| Compound | Space group | Theory | Eg^dir − Eg (DD-r2SCANH) [eV] |
|---|---|---|---|
| ZrAg₂Br₆ | C2/m, No. 12 | DD-r2SCANH with spin-orbit coupling | 0.04 |
| PbI2 | Pnnm | DD-r2SCANH with spin-orbit coupling | 0.13 |
| tetragonal zircon VBiO₄ | - | DD-r2SCANH with spin-orbit coupling | 0.00 |
| Zn₂PF | P2₁, No. 4 | DD-r2SCANH with spin-orbit coupling | 0.00 |
| Ag2PtBr6 | P-31m | DD-r2SCANH with spin-orbit coupling | 0.31 |
| Hg₂Li₂GeTe₅ | C2, No. 5 | DD-r2SCANH with spin-orbit coupling | 0.00 |
| RhKO₂ | R3̄m, No. 166 | DD-r2SCANH with spin-orbit coupling | 0.29 |
| Cs₃NbO₈ | I4̄2m, No. 121 | DD-r2SCANH with spin-orbit coupling | 0.13 |
| VTlTeO₅ | Cc, No. 9 | DD-r2SCANH with spin-orbit coupling | 0.00 |
| ScLuK₂S₄ | P2/m, No. 10 | DD-r2SCANH with spin-orbit coupling | 0.00 |
| Sn₂BO₃Cl | P321, No. 150 | DD-r2SCANH with spin-orbit coupling | 0.14 |
| BaSbO2Cl | Cmcm | DD-r2SCANH with spin-orbit coupling | 0.02 |